First-principles data

With r2SCAN+rVV10 on r2SCAN geometries, we obtain for one impact of a neutral 25 eV Ar atom on bare TiN(100) (incident along the normal, on a line that passes 1.08 Å from N at the top and 1.12 Å from Ti 0.2 Å below the top, slab at 0 K, at the moment of the greatest force on the projectile) (remark: not checked against measurements; one trajectory, not a mean) a potential energy referenced to the undisturbed surface and a distant projectile of 13.61 eV. Calculations on (CH₃)₃CNH₂* → (CH₃)₃CNH* + H* on Mo(110) precovered with 5.3 I/nm² (lateral cell area: 1.12 nm²) with RPBE//rev-vdW-DF2 (remark: the layer rearranges into a higher form than its reference, and a lower one may exist) yield a transition-state destabilisation relative to the clean surface, both energies referenced to the gas (positive = less stable) of 1.25 eV. Calculations on the Zr-Si pair (Zr_Y–Si_Y) in cubic Y₂O₃ (charge state 0, at the Y site coordinated by 6 O at 2.25–2.33 Å) with r2SCAN yield a net Bader charge of one oxygen atom located 2.0 Å from the centre of the defect of -1.39 e, an average net Bader charge of 2 oxygen atoms at a distance of 2.1 Å from the defect centre of -1.59 e, a net Bader charge of one oxygen atom located 2.2 Å from the centre of the defect of -1.38 e, a net Bader charge of one oxygen atom located 2.6 Å from the centre of the defect of -1.59 e, a net Bader charge of one oxygen atom located 3.0 Å from the centre of the defect of -1.42 e and a net Bader charge of one yttrium atom located 3.1 Å from the centre of the defect of 2.22 e. With transition-state theory on r2SCAN+rVV10, we obtain for the reaction W-O + HBr → W-Br + H-O of one molecule with one W-O bond in vitreous WO₃ (one typical bond, r = 1.91 Å, θ(W–O–W) = 108°, nearest neighbors of attacked W: 5 O, of leaving O: 2 W) (remark: not checked against measurements; a learned potential made the glass; its cells are open ones, with large voids; the search is unsure in glasses with a metal; the attacked bond doesn't fully break; no tunnelling or back reaction) an intrinsic rate constant at 400 °C with the molecule in place at the bond (log10 of the value in s⁻¹) of 7.0, a log10 per-bond rate (s⁻¹, equilibrated with 1 bar of gas, 400 °C) of 4.0, an intrinsic rate constant at 900 °C with the molecule in place at the bond (log10 of the value in s⁻¹) of 9.4 and a log10 per-bond rate (s⁻¹, equilibrated with 1 bar of gas, 900 °C) of 4.8. With r2SCAN on HSE06 geometries, we obtain for the Ga-F pair (Ga_Sn–F_O) in rutile SnO₂ [P4₂/mnm] (charge +1, spin 1/2, about Cs symmetry, nucleus: Sn with 6 O at 2.02 to 2.21 Å, 2.21 Å from the atom with the most spin) (remark: the isotropic part lacks core polarization) an isotropic component of the tin-119 hyperfine tensor of 121 MHz and an anisotropic ¹¹⁹Sn hyperfine coupling constant b (A∥ = a + 2b) of 5.85 MHz. With r2SCAN, we obtain for a suspended 0.61 nm diameter [100]-oriented nanowire of orthorhombic RhSi [Pnma] (12 atoms/cell, cell formula Rh₆Si₆, 300 K, I ∥ wire axis) (remark: not checked against measurements; magnetic here, unlike the bulk, perhaps spuriously; functionals differ widely on its moments; another spin state competes) a ballistic conductance at E − EF = -0.2 eV of 2.35 G₀, a ballistic conductance at E − EF = -0.1 eV of 1.79 G₀, a ballistic conductance at E − EF = +0.1 eV of 2.06 G₀ and a ballistic conductance at E − EF = +0.2 eV of 2.00 G₀. Calculations on a surface Ga atom (bonded to 3 N, and to N of the adsorbate; 0.1 Å below the adsorbate-free surface's top heavy atom) beside intact adsorbed HNMe2 on bare GaN(10-10) (coverage 1.01 per nm²) with PBEsol ΔSCF on r2SCAN+rVV10 geometries (remark: its lab check passed, but had no case like this; its calibration, in a metal, may not carry over) yield a Ga 2p3/2 core ionization energy (relative to the vacuum level of the surface with no adsorbate, calibrated using one experimental peak) of 1121.70 eV. Calculations on GaSb:Mg (F-43m, N_Mg = 2.7×10²⁰ cm⁻³, 1.56% of Ga sites) (neutral dopant superlattice, r2SCAN+rVV10 cell parameters of the undoped host) with r2SCAN (remark: not checked against measurements) yield a spin-orbit correction to the Fermi level's depth below the valence band maximum of the undoped host with rigid bands at the same hole density of 0.139 eV. With r2SCAN+rVV10, we obtain for one Ne atom in vitreous MgSiO₃ (at one cell's bottleneck, in a ring of 4 Mg, 1 Si and 5 O atoms, centred 2.02 Å from the nearest atom of the undisturbed glass, closest contact Ne to Mg 2.27 Å) (remark: a learned potential made the glass; bonds of the glass change; counted from a lower form of the glass) a length of the diffusive jump over the energy barrier of 3.5 Å, a largest net atomic displacement in the glass network on barrier crossing of 1.0 Å, a single-jump Ea from the less stable side (coarser settings) of 0.09 eV and an energy barrier for that single jump from its lower-energy side at coarser settings of 1.14 eV. With r2SCAN with HSE06 band edges, we obtain for the Ag interstitial in wurtzite InN [P6₃mc] (remark: a lower state may be missing; this method missed its lab check) a q_max (stable charge states) of 1 e and a minimum stable charge q_min of 0.00 e. With r2SCAN on r2SCAN+rVV10 geometries, we obtain for 2H-WSe₂:Br (P63/mmc, [Br] = 3.2×10²⁰ cm⁻³, 1% of Se sites) (ordered uncharged dopants in a bulk layered crystal, r2SCAN+rVV10-optimized lattice of the undoped material, spin-orbit effects ignored) (remark: not checked against measurements) a Fermi energy measured from the bottom of the conduction band in the dopant-free host with as many added electrons and a uniform neutralizing background of 0.100 eV. With r2SCAN, we obtain for an O atom (bonded to 3 In at 2.03 to 2.09 Å) in amorphous-phase In₂O₃ (defect-free, melt-quenched sample 6) (remark: such values missed their lab check; a learned potential made the glass) a ¹⁷O quadrupole coupling C_Q (eQV_zz/h) of 5.03 MHz and a quadrupole asymmetry parameter η of 0.20. With transition-state theory with Eckart tunneling on PBE0-D3(BJ)//ωB97X-D3(BJ), we obtain for the gas-phase conversion of Hf(N(CH₃)₂)4 to Hf(N(CH₃)₂)3(SiH₃) by Si₂H₆ with elimination of SiH₃N(CH₃)₂ (remark: not checked against measurements) a log10 of the high-pressure-limit rate constant (cm³ molecule⁻¹ s⁻¹) at 100 °C of -23.6, a log10 of the high-pressure-limit rate constant (cm³ molecule⁻¹ s⁻¹) at 200 °C of -22.1, a log10 of the high-pressure-limit rate constant (cm³ molecule⁻¹ s⁻¹) at 300 °C of -21.0 and a log10 of the high-pressure-limit rate constant (cm³ molecule⁻¹ s⁻¹) at 400 °C of -20.2. Calculations on Sn randomly substituted for Rh in cubic Rh [Fm3̄m] (defect-to-lattice-site ratio 5.8:100) with r2SCAN on PBEsol geometries yield an electronic density of states at the Fermi energy, N(EF) of 1.2 states/(eV atom). Calculations on Hf on Mg's site in MgZnO2 [Pmc21] (an ordered alloy) with HSE06 (remark: this charge state isn't settled) yield a closest hafnium–oxygen distance, charge state +2 of 1.96 Å and an off-center distance of the Hf dopant, charge state +2 of 0.08 Å. Calculations on a Ga atom (with a share of the trapped electrons; neighbours O at 1.88, 1.88 and 1.95 Å; nearest metal Ga at 2.50 Å; 1.79 Å from the defect) at an O vacancy with one H 2.3 Å away (charge -1; as H on metal; the missing O was bonded to 2 Ga and 1 Zn; the metals nearest to the vacant site are Ga at 1.6 Å, Ga at 1.8 Å, Zn at 2.5 Å, Zn at 2.9 Å and Zn at 3.3 Å) in amorphous oxide of Ga and Zn in the atomic ratio 1:5 with LAK on r2SCAN geometries (remark: such values missed their lab check; a learned potential made the glass; metals trap two of the electrons, and in HSE06 such forms are almost never as stable as charge +1) yield a ⁷¹Ga C_Q of -18.5 MHz and a quadrupole asymmetry parameter η of 0.30.